Simulation summary

When IrP₃(110)/CuGaSe₂(110) is calculated with r²SCAN+rVV10 with HSE06 band edges, the valence-band edge of IrP₃ above that of CuGaSe₂ is 1.21 eV and the conduction-band edge of IrP₃ above that of CuGaSe₂ is 0.538 eV.

When BeS(110)/cubic CdS(110) is calculated with r²SCAN+rVV10 with HSE06 band edges, the valence-band edge of BeS above that of CdS is -0.0367 eV and the conduction-band edge of BeS above that of CdS is 1.93 eV.

We ran r²SCAN+rVV10 with HSE06 band edges on Ca₂SnO₄(010)/BaZnF₄(010) and found that its valence-band edge of Ca₂SnO₄ above that of BaZnF₄ is 2.39 eV and its conduction-band edge of Ca₂SnO₄ above that of BaZnF₄ is -0.299 eV.

When GeS(100)/Ba₃As₁₄(001) is calculated with r²SCAN+rVV10 with HSE06 band edges, the valence-band edge of GeS above that of Ba₃As₁₄ is 1.08 eV and the conduction-band edge of GeS above that of Ba₃As₁₄ is 1.01 eV.

We ran r²SCAN+rVV10 with HSE06 band edges on I41/amd HfSiO4(101) on Fd-3m C(100) and found that its valence-band edge of HfSiO₄ above that of C is -2.69 eV.

We ran r²SCAN+rVV10 with HSE06 band edges on P63/mmc Na3As(0001) on F-43m CdS(111)A and found that its valence-band edge of Na₃As above that of CdS is 1.31 eV and its conduction-band edge of Na₃As above that of CdS is -0.0808 eV.

When P4/nmm CaHBr(001) on I-42d AgInSe2(103) is calculated with r²SCAN+rVV10 with HSE06 band edges, the valence-band edge of CaHBr above that of AgInSe₂ is -1.24 eV and the conduction-band edge of CaHBr above that of AgInSe₂ is 3.03 eV.

When R-3m KErS2(10-14) on Fm-3m SrF2(110), fit 2 is calculated with r²SCAN+rVV10 with HSE06 band edges (remark: 4f levels left out), the valence-band edge of KErS₂ above that of SrF₂ is 4.86 eV and the conduction-band edge of KErS₂ above that of SrF₂ is -1.02 eV.

When I-43d Sc4C3(100) on Pm-3m LaAlO3(100), fit 2 is calculated with r²SCAN+rVV10 with HSE06 band edges, the valence-band edge of Sc₄C₃ above that of LaAlO₃ is 3.84 eV and the conduction-band edge of Sc₄C₃ above that of LaAlO₃ is -0.0621 eV.

We ran r²SCAN+rVV10 with HSE06 band edges on Fd-3m C(110) on F-43m ScNiSb(110) and found that its valence-band edge of C above that of ScNiSb is -0.803 eV and its conduction-band edge of C above that of ScNiSb is 4.14 eV.

When TlSbTe₂(0001)/RuP₂(010) is calculated with r²SCAN+rVV10 with HSE06 band edges, the valence-band edge of TlSbTe₂ above that of RuP₂ is 1.15 eV and the conduction-band edge of TlSbTe₂ above that of RuP₂ is 0.219 eV.

We ran r²SCAN+rVV10 with HSE06 band edges on Xe(110)/c-BN(110) and found that its valence-band edge of Xe above that of BN is -0.177 eV and its conduction-band edge of Xe above that of BN is 1.00 eV.

We ran r²SCAN+rVV10 with HSE06 band edges on Si₂CN₄(100)/AgInTe₂(001) and found that its valence-band edge of Si₂CN₄ above that of AgInTe₂ is -2.08 eV and its conduction-band edge of Si₂CN₄ above that of AgInTe₂ is 2.90 eV.

We ran r²SCAN+rVV10 with HSE06 band edges on BaSnF₆(01-12)/AlSb(110) and found that its valence-band edge of BaSnF₆ above that of AlSb is -5.90 eV and its conduction-band edge of BaSnF₆ above that of AlSb is 0.293 eV.

We ran r²SCAN+rVV10 with HSE06 band edges on RbDyS₂(11-20)/Si(111), coincidence cell 2 (remark: 4f levels left out) and found that its valence-band edge of RbDyS₂ above that of Si is -2.08 eV and its conduction-band edge of RbDyS₂ above that of Si is -0.0528 eV.

We ran r²SCAN+rVV10 with HSE06 band edges on Fm-3m CaF2(111) on Fdd2 Au2O3(100) and found that its valence-band edge of CaF₂ above that of Au₂O₃ is -2.16 eV and its conduction-band edge of CaF₂ above that of Au₂O₃ is 4.84 eV.

We ran r²SCAN+rVV10 with HSE06 band edges on F-43m GaP(100) on I-4 ZnAl2Se4(100) and found that its valence-band edge of GaP above that of ZnAl₂Se₄ is 0.600 eV and its conduction-band edge of GaP above that of ZnAl₂Se₄ is -0.416 eV.

We ran r²SCAN+rVV10 with HSE06 band edges on LiZnP(110)/c-BN(110) and found that its valence-band edge of LiZnP above that of BN is 2.33 eV and its conduction-band edge of LiZnP above that of BN is -1.61 eV.

When BeS(111)B/CrI₃(0001) is calculated with r²SCAN+rVV10 with HSE06 band edges, the valence-band edge of BeS above that of CrI₃ is 0.0156 eV and the conduction-band edge of BeS above that of CrI₃ is 2.62 eV.

When Pmc21 AlInN2(100) [wurtzite (11-20)] on F-43m GaAs(110) is calculated with r²SCAN+rVV10 with HSE06 band edges, the valence-band edge of AlInN₂ above that of GaAs is -1.17 eV and the conduction-band edge of AlInN₂ above that of GaAs is 0.0359 eV.

We ran r²SCAN+rVV10 with HSE06 band edges on P4/nmm LaOBr(001) on Fm-3m Na2O(110) and found that its valence-band edge of LaOBr above that of Na₂O is -2.84 eV and its conduction-band edge of LaOBr above that of Na₂O is -1.41 eV.

We ran r²SCAN+rVV10 with HSE06 band edges on SrZn₂P₂(0001)/BaAl₂O₄(10-10), coincidence cell 2 and found that its valence-band edge of SrZn₂P₂ above that of BaAl₂O₄ is 2.68 eV and its conduction-band edge of SrZn₂P₂ above that of BaAl₂O₄ is -1.51 eV.

We ran r²SCAN+rVV10 with HSE06 band edges on BeS(110)/cubic ZnS(110) and found that its valence-band edge of BeS above that of ZnS is -0.261 eV and its conduction-band edge of BeS above that of ZnS is 0.413 eV.

When YCuO₂(10-10)/Li₂PdO₂(001) is calculated with r²SCAN+rVV10 with HSE06 band edges, the valence-band edge of YCuO₂ above that of Li₂PdO₂ is 0.326 eV and the conduction-band edge of YCuO₂ above that of Li₂PdO₂ is 1.01 eV.

We ran r²SCAN+rVV10 with HSE06 band edges on Y₂Si₂O₇(110)/LaSeF(10-10) and found that its valence-band edge of Y₂Si₂O₇ above that of LaSeF is -2.10 eV and its conduction-band edge of Y₂Si₂O₇ above that of LaSeF is 2.07 eV.

We ran r²SCAN+rVV10 with HSE06 band edges on SrTiO₃(110)/GaAs(110) and found that its valence-band edge of SrTiO₃ above that of GaAs is -3.25 eV and its conduction-band edge of SrTiO₃ above that of GaAs is -1.22 eV. Experimentally, the interface of GaAs with SrTiO3 has a valence band offset of 2.5 eV (GaAs's edge is the higher, film, (001) face, 298 K, epitaxial SrTiO3 on p-GaAs(001) with Ti prelayer, XPS) and a conduction band offset of 0.6 eV (in size, MBE film, XPS).

We ran r²SCAN+rVV10 with HSE06 band edges on CaCd₂As₂(0001)/WSe₂(0001) and found that its valence-band edge of CaCd₂As₂ above that of WSe₂ is 1.07 eV and its conduction-band edge of CaCd₂As₂ above that of WSe₂ is 0.557 eV.

When RuIn₃(001)/CaO(100) is calculated with r²SCAN+rVV10 with HSE06 band edges, the valence-band edge of RuIn₃ above that of CaO is 2.54 eV and the conduction-band edge of RuIn₃ above that of CaO is -2.22 eV.

When Hf₂N₂S(0001)/cubic ZrO₂(111) is calculated with r²SCAN+rVV10 with HSE06 band edges, the valence-band edge of Hf₂N₂S above that of ZrO₂ is 1.76 eV and the conduction-band edge of Hf₂N₂S above that of ZrO₂ is -1.48 eV.

When Bi₂Te₂Se(0001)/TeO₂(110) is calculated with r²SCAN+rVV10 with HSE06 band edges, the valence-band edge of Bi₂Te₂Se above that of TeO₂ is 0.501 eV and the conduction-band edge of Bi₂Te₂Se above that of TeO₂ is -3.33 eV.

We ran r²SCAN+rVV10 with HSE06 band edges on BaZnOS(010)/BaSnO₃(100) and found that its valence-band edge of BaZnOS above that of BaSnO₃ is 0.519 eV and its conduction-band edge of BaZnOS above that of BaSnO₃ is 1.31 eV.

We ran r²SCAN+rVV10 with HSE06 band edges on R-3c AlF3(01-12) on P63mc AlN(10-10) and found that its valence-band edge of AlF₃ above that of AlN is -4.44 eV and its conduction-band edge of AlF₃ above that of AlN is 0.661 eV.